Simulation summary

r2SCAN gives a RhAgTe4(100) slab (space group P2/m, monoclinic) (20.5 Å film) a surface formation energy of 0.29 J/m^2.
HSE12s gives an Y3Si(010) slab (space group Pnma, orthorhombic) (4.5 Å film) a WF of 2.95 eV.
PET-MAD-S 1.6 (machine-learned potential) predicts that MgIrP (space group P2_1/c, monoclinic) has a Voigt–Reuss–Hill shear modulus of 67.02 GPa, a Young's modulus E in the Hill approximation of 168.8 GPa, a Poisson's ratio (Voigt–Reuss–Hill average) of 0.259, a polycrystalline longitudinal sound velocity of 4.800 km s⁻¹, a transverse sound velocity vt of the polycrystalline aggregate of 2.737 km s⁻¹ and an elastic Debye temperature θD of 364.7 K.
optB88-vdW predicts that Co4Hf2SiGe3 (space group Amm2, orthorhombic) (remark: doubtful: it includes the strain energy of another functional's geometry) has a mixing enthalpy with respect to I4/mmm Co2HfSi2 and I4/mmm Co2HfGe2 of 0.271 meV/atom.
PBEsol predicts that a (10-10)-oriented slab of Ta2Nb (about 12 Å thick ({211} on the underlying cubic axes), with Cr for the outermost Ta) has a magnetic moment per atom of 0.47 μ_B/atom.
r2SCAN predicts that Ge-site B (site 4 of 4) in Sn5Ge7 (space group P-4m2, tetragonal) (1 in 14) has a substitutional energy of 1.02 eV.
r2SCAN gives a nanosheet of scandium(III) sulfide a unit cell dimension a of 3.734 angstrom and a thickness between the outermost atoms of 5.842 angstrom.
r2SCAN gives Si-site P (site 4 of 10) in SnGe2Si5 (space group P3m1, trigonal) (1 in 30) a density of states within about 0.4 eV of the Fermi energy of 0.137 states/eV per atom.
PBEsol gives TiNb3Mo2Al4 (space group P1) a formation enthalpy of -0.22 eV per atom.
HSE06 gives the neutral Zn vacancy (7-fold site) in Ca2Au3Zn6 (space group P31m, trigonal) (33-atom cell) a density of states within about 0.4 eV of the Fermi energy of 0.357 states/eV per atom.
HSE06 predicts that W-site Ru in WRh3 (space group P6_3/mmc, hexagonal) (1 in 6) has a substitutional energy of 1.86 eV.
r2SCAN predicts that the neutral Co vacancy in HfCoAl5 (space group P4/mmm, tetragonal) (28-atom cell) has a density of states within about 0.4 eV of the Fermi energy of 0.338 states/eV per atom.
PBEsol gives CdGePAs (space group I212121) a Voigt–Reuss–Hill shear modulus of 32.66 GPa, a Young's modulus E in the Hill approximation of 84.24 GPa, a Poisson's ratio (Voigt–Reuss–Hill average) of 0.290, a polycrystalline longitudinal sound velocity of 4.630 km s⁻¹, a transverse sound velocity vt of the polycrystalline aggregate of 2.520 km s⁻¹ and an elastic Debye temperature θD of 292.2 K.
HSE06 gives a MoCu(110) slab (space group P4/mmm, tetragonal) (9.0 Å film) (remark: doubtful: it includes the strain energy of another functional's geometry) a surface formation energy of 2.45 J/m^2.
r2SCAN-L predicts that CuNi3O4 (space group Fmmm) has a density of states within about 0.4 eV of the Fermi energy of 0.467 states/eV per atom.
HISS predicts that the (110) surface of Sc3AgIn2 (space group P4/mmm) (4.7 Å film) has a density of states within about 0.2 eV of the Fermi energy of 0.793 states/eV per atom.
HSE06 predicts that vanadium-site Cr in Zr2TiVN4 (space group R3m, rhombohedral) (1 in 4) (remark: doubtful: the cell isn't fully relaxed) has a density of states within about 0.4 eV of the Fermi energy of 0.258 states/eV per atom, a spin polarization around the Fermi energy of -4.83 %, a net spin magnetic moment per cell of 7.428 Bohr magnetons and a maximum site-projected spin moment of 2.567 Bohr magnetons.
r2SCAN predicts that the (11-20) surface of InBP2 (space group P3m1) (3.6 Å film) has a surface formation energy of 0.07 J/m^2.
PBEsol gives a Zr3NbGa2C2(11-20) slab (space group P3m1, trigonal) (6.5 Å film) a surface formation energy of 2.21 J/m^2.
r2SCAN gives the (110) surface of ScHfCuGa (space group F-43m) (4.6 Å film) a surface formation energy of 1.45 J/m^2.
r2SCAN gives a neutral interstitial O atom in Ru5CuAl6 (space group Immm, orthorhombic) (24-atom cell) a density of states within about 0.4 eV of the Fermi energy of 0.401 states/eV per atom.
PBEsol gives CaIn2 (space group P63/mmc) a density of states within about 0.2 eV of the Fermi energy of 0.170 states/eV per atom.
r2SCAN+rVV10+SOC gives the neutral La vacancy (site 4 of 5) in La12AgAl3 (space group P4/mmm, tetragonal) (32-atom cell) a density of states within about 0.4 eV of the Fermi energy of 1.154 states/eV per atom.
LDA predicts that the (100) surface of MgNiIn (space group Pnma) (4.3 Å film) (remark: doubtful: it includes the strain energy of another functional's geometry) has a surface formation energy of 1.31 J/m^2.
HSE06 gives a RbICl(100) slab (space group P-1, triclinic) (18.3 Å film) a surface formation energy of 0.15 J/m^2.
LDA (VWN) predicts that a (001)-oriented slab of DyTiGe (about 8 Å thick, with Sc for the outermost Dy) has a magnetic moment per atom of 0.00 μ_B/atom.
PBEsol predicts that a Fe4Ni5(010) slab (space group Immm, orthorhombic) (4.4 Å film) (remark: doubtful: a label or description may not fit the structure that was computed) has a surface formation energy of 2.90 J/m^2.
SCAN+rVV10 gives Sr-site Sc in perovskite strontium hafnium sulfide (space group Pnma, orthorhombic) (1 in 8) (remark: doubtful: it includes the strain energy of another functional's geometry) a substitutional energy of 1.51 eV.
r2SCAN predicts that MgCd3B8 (space group P6/mmm, hexagonal) has a formation enthalpy of 0.35 eV per atom.
optB88-vdW gives a GaAl2P3(10-10) slab (space group P31m, trigonal) (17.3 Å film) a VBM depth below vacuum of 5.86 eV.
PBEsol predicts that Mo-site Re in TaMoFe4 (space group F-43m, cubic) (1 in 4) has a substitutional energy of -0.05 eV.
rVV10 gives Ti2VSn2S10 (space group C2/m, monoclinic) a formation enthalpy of -0.92 eV per atom.